First-principles data

- PtH(CH2CHCH2)···GeH3CH2CHCH2 product complex formed by gas-phase ligand exchange between Pt(CH2CHCH2)2 and GeH4, singlet state: ωB97X-D3(BJ) r(Ge–C) for the bond made in the reaction 1.96 Å, Mayer bond index of the Ge-C bond that the reaction creates 1.01